antipolar orthorhombic Pbca HfO2 with cation fractions of 3.12% lanthanum and 3.12% niobium (relaxed lattice parameters and positions (zero stress), one Hf30LaNbO64 SQS, no configurational averaging) was studied in r²SCAN+rVV10 (remark: not checked against measurements), where its shortest pseudocubic lattice parameter equals 5.010 Å, its intermediate-length cell edge in the pseudocubic setting equals 5.064 Å and its pseudocubic long-axis length equals 5.231 Å.
monoclinic (P21/c) ZrO2 with Al on 12.5% of the cation sites and compensating vacancies on 3.12% of the O sites (stress-free, one quasi-random Zr28Al4O62 cell) was studied in LDA (remark: not checked against measurements), where its shortest pseudocubic lattice parameter equals 5.023 Å, its intermediate-length cell edge in the pseudocubic setting equals 5.140 Å and its pseudocubic long-axis length equals 5.203 Å.
Ti-doped t-ZrO2 (P42/nmc, 12.5% Ti on cation sites) (0% biaxial strain relative to the polar phase's (111) plane, lowest-energy orientation for this phase, one Zr28Ti4O64 SQS cell) was studied in r²SCAN+rVV10 (remark: not checked against measurements; the tetragonal cell is distorted, and is tetragonal only on average), where its shortest pseudocubic lattice parameter equals 5.046 Å, its intermediate-length cell edge in the pseudocubic setting equals 5.059 Å and its pseudocubic long-axis length equals 5.257 Å.
ZrO2 in the tetragonal P42/nmc phase with 12.5% scandium and 12.5% niobium substitution on the cation sublattice (relaxed lattice parameters and positions (zero stress), one Zr24Sc4Nb4O64 SQS, no configurational averaging) was studied in HSE06 (remark: not checked against measurements), where its shortest pseudocubic lattice parameter equals 5.058 Å, its intermediate-length cell edge in the pseudocubic setting equals 5.067 Å and its pseudocubic long-axis length equals 5.209 Å.